Calculated properties

compound, space group, case, functional, ionization potential [eV]
WB₆O₁₂, R3̄, (112̄0) slab, r2SCAN, 8.0
γ-S, P2/c, (112̄) slab, r2SCAN+rVV10, 6.2